{"compound": "α-cristobalite SiO₂(101) with a single-silanol density of 4.9 nm⁻²", "system": "reaction O-GaEt2* + NH2 → O-GaEt(CH2CH2)* + NH3 (hydrogen abstraction by a radical; following O-H* + GaEt3 → O-GaEt2* + C2H6; the grafted Ga is bonded to one O and one OH of the surface), 1.63 nm² supercell", "method": "r²SCAN+rVV10", "remark": "not checked against measurements; depends by tenths of an eV on whether the radical is hydrogen-bonded; depends on whether the radical takes a hydrogen bond", "activation barrier (from the adsorbed state) [eV]": 0.15, "transition-state energy (relative to the separated reactants) [eV]": -0.41, "reverse barrier (from the adsorbed products) [eV]": 0.83, "overall barrier (largest rise from any state to a later one, desorption included) [eV]": 0.69}